{"compound": "La2Zn3Ge", "space_group": "Pmm2", "method": "r²SCAN", "field gradient Vzz (Ge) [×10²¹ V/m²]": -5.39, "field gradient's asymmetry (Ge)": 0.00, "quadrupole coupling size (Ge) [MHz]": 25.6, "highest NQR line (Ge) [MHz]": 4.26}
{"compound": "PtY₂Si₃", "space_group": "P6/mmm", "method": "r²SCAN", "field gradient Vzz (Pt) [×10²¹ V/m²]": 16.8, "field gradient's asymmetry (Pt)": 0.00, "field gradient's asymmetry (Si)": 0.93}
{"compound": "PtCo₂Nb₂", "space_group": "P4/mbm", "method": "r²SCAN", "field gradient Vzz (Pt) [×10²¹ V/m²]": 16.3, "field gradient's asymmetry (Pt)": 0.00}
{"compound": "Er2Pt", "space_group": "Pnma", "method": "r²SCAN", "field gradient Vzz (Pt) [×10²¹ V/m²]": 16.0, "field gradient's asymmetry (Pt)": 0.50}
{"compound": "La12YMg3", "space_group": "P4/mmm", "method": "r²SCAN", "field gradient Vzz (Y) [×10²¹ V/m²]": -1.18}
{"compound": "Pt₄Hf₃Si₄", "space_group": "Immm", "method": "r²SCAN", "field gradient Vzz (Pt) [×10²¹ V/m²]": -9.71, "field gradient's asymmetry (Pt)": 0.35}
{"compound": "RhPtBi2", "space_group": "Pm", "method": "r²SCAN", "field gradient Vzz (Pt) [×10²¹ V/m²]": 11.4, "field gradient's asymmetry (Pt)": 0.42}
{"compound": "IrBaAs₂", "space_group": "Cmcm", "method": "r²SCAN", "field gradient Vzz (Ir) [×10²¹ V/m²]": 6.63, "field gradient's asymmetry (Ir)": 0.54}
{"compound": "PtTiHf₂", "space_group": "P4/mmm", "method": "r²SCAN", "field gradient Vzz (Hf) [×10²¹ V/m²]": 3.10, "quadrupole coupling size (Hf) [MHz]": 253, "highest NQR line (Hf) [MHz]": 54.2}
{"compound": "IrPd3Pt4", "space_group": "I4/mmm", "method": "r²SCAN", "field gradient Vzz (Ir) [×10²¹ V/m²]": -1.48, "field gradient's asymmetry (Ir)": 0.00, "quadrupole coupling size (Ir) [MHz]": 29.1, "highest NQR line (Ir) [MHz]": 14.6, "field gradient Vzz (Pt) [×10²¹ V/m²]": 1.81, "field gradient's asymmetry (Pt)": 0.72}
{"compound": "LaYAu", "space_group": "P4/nmm", "method": "r²SCAN", "field gradient Vzz (Au) [×10²¹ V/m²]": 13.6, "field gradient's asymmetry (Au)": 0.00, "quadrupole coupling size (Au) [MHz]": 180, "highest NQR line (Au) [MHz]": 89.9}
{"compound": "Zn₄AuY", "space_group": "P-6m2", "method": "r²SCAN", "field gradient Vzz (Au) [×10²¹ V/m²]": -14.4, "field gradient's asymmetry (Au)": 0.00, "quadrupole coupling size (Au) [MHz]": 190, "highest NQR line (Au) [MHz]": 95.2}